First-principles data

| compound | symmetry | case | method | result |
|---|---|---|---|---|
| Sn₂V₁₂SiGe | Fm3̄, #202 | - | PBEsol | volume per atom 14 A^3/atom |
| Pu2C3-type yttrium sesquicarbide | - | uniaxial strain ε = +2.4% along [001] | rev-vdW-DF2 | density of electronic states g(E) within roughly 0.4 eV on either side of the Fermi level 0.361 states/eV per atom |